First-principles data

B$_3$P$_2$As (Pmm2, No. 25); DFT-PBEsol (remark: doubtful); static k value: 9.7
LuIrAl (P-62m, No. 189); PET-OMat-S (machine-learned potential); shear modulus (VRH average): 36.86 GPa; aggregate Young's modulus Y (VRH): 100.7 GPa; C$_{11}$: 161.2 GPa; C$_{12}$: 97.25 GPa; C$_{13}$: 111.8 GPa; C$_{33}$: 165.4 GPa
Fe$_3$Co$_4$ (R3, No. 146); DFT-PBEsol; net spin moment: 1.95 μB per atom
MgCd3Se3Te (Pmm2), +0.5% biaxial strain in the (001) plane; DFT-r2SCAN; lattice parameter along the a axis: 4.082 Å; unit-cell parameter b: 5.779 Å; c-axis length: 8.125 Å; ρ$_{calc}$: 6.290 g/cm^3; avg. NN distance r$_{NN}$: 2.822 Å; minimum first-shell coordination distance d$_{min}$ of Cd: 2.834 Å
TiSn$_3$S$_2$Se$_4$Te$_2$ (P3m1, No. 156), same cell size and shape as TiMo$_3$S$_2$Se$_4$Te$_2$; r2SCAN+D3(BJ); DOS near E$_F$ (about ±0.4 eV): 0.579 states/eV per atom
C18H18Cl2N2O2 (P-1), -2% biaxial strain in the (010) plane; HSE06+D3(BJ); electron band mass: 3.19 m₀
LaCoPb$_2$ (Cmcm, No. 63); MS2 (remark: doubtful: it includes the strain energy of another functional's geometry); ΔE$_f$: -0.26 eV per atom
Sc$_3$Ga (Pm-3m, No. 221); MACE-MPA-0 (machine-learned potential); shear modulus (VRH average): 48.08 GPa; aggregate Young's modulus Y (VRH): 116.0 GPa; C$_{11}$: 112.4 GPa; C$_{12}$: 42.46 GPa; C$_{44}$: 59.51 GPa; Poisson's ratio from the Hill-averaged bulk and shear moduli: 0.206
CdGa$_2$GeAs$_4$ (I-42m, No. 121); DFT-r2SCAN; Debye temperature from elastic wave velocities: 306.8 K
CO2 (Pbcn), at 0.5 GPa; HSE06+D3; calculated VBM–CBM gap: 8.38 eV
Cs2TlBr3 (Immm); mBEEF (remark: doubtful); m$_h$* (harmonic average over directions): 1.664 m₀
ordered In$_{0.8}$Al$_{0.2}$P$_{0.8}$Sb$_{0.2}$ (Imm2, No. 44), same cell size and shape as In$_4$AlAs$_4$Sb; DFT-HSE06; calculated lowest direct bandgap: 0.605 eV
FeMo (P4/nmm, No. 129); PET-OMat-S (machine-learned potential) (remark: not the ground state); cell volume per atom: 13.7 Å^3/atom
PbMnCdF$_6$ (P312, No. 149); DFT-PBEsol; net spin moment: 0.56 μB per atom
CsSnPBr$_6$ (P312, No. 149); vdW-DF-cx; electron band mass: 0.77 m₀
FeNiSe (P-3m1, No. 164); r2SCAN+D3(BJ); cell volume per atom: 15.6 Å^3/atom